DFT results

formula	space group	system	method	shortest Ir–N bond length, q = -2 [Å]	displacement of Ir from the lattice site in charge state -2 [Å]	shortest Ir–N bond length, q = -3 [Å]	displacement of Ir from the lattice site in charge state -3 [Å]	shortest Ir–N bond length, q = -4 [Å]	displacement of Ir from the lattice site in charge state -4 [Å]
α-silicon nitride	P31c	iridium incorporated on the silicon sublattice, on the 6c site with 4 N neighbours at a mean 1.74 Å	DFT-HSE06	2.02	0.47	1.99	0.61	2.03	0.71